Task: estimate the RPBE + transition-state theory with r²SCAN vibrations result for Lu_Si–V_Si defect complex in orthorhombic LuSi (Cmcm) (remark: the same calculation in r2SCAN missed its lab check on diffusion in compounds).
Answer: log10 of the defect's own diffusion coefficient in cm²/s at 300 °C (along c) -19.8

Task: estimate the r²SCAN result for a Zn atom (bonded to 3 O; to 4 O without the defect; 1.48 Å from the defect) at an O vacancy (charge 0; the missing O was bonded to 3 In and 1 Zn; nearest metals Zn at 1.5 Å, In at 2.0 Å, In at 2.4 Å, In at 2.7 Å and In at 3.4 Å) in a-InGaZnO (In:Ga:Zn = 3:1:2) (remark: not checked against measurements; a learned potential made the glass; includes a lasting rearrangement of the glass; with the core hole its sign may differ).
Answer: initial-state Zn 1s binding-energy shift (relative to its element's mean in the defect-free film) 0.68 eV and initial-state Zn 1s binding-energy shift (relative to the same atom without the defect) 0.57 eV

Task: estimate the r²SCAN result for Cr migration by the interstitial mechanism in diamond-cubic Ge (Fd-3m) (path: the lowest for long-range travel, charge +1).
Answer: migration barrier 0.39 eV

Q: What does harmonic transition-state theory on optB88-vdW//rev-vdW-DF2 give for the reaction HCOOH* + Cl* → HCOO* + HCl* on the Ru(0001) surface (remark: the same calculation in rev-vdW-DF2 missed its lab check on barriers)?
A: The log10 of the forward rate constant in s⁻¹ (200 °C, per site at unit coverages) is 3.7, the log10 of the forward rate constant in s⁻¹ (300 °C, per site at unit coverages) is 5.2, the log10 of the forward rate constant in s⁻¹ (400 °C, per site at unit coverages) is 6.3 and the log10 of the backward rate constant in s⁻¹ (300 °C, per site at unit coverages) is 11.1.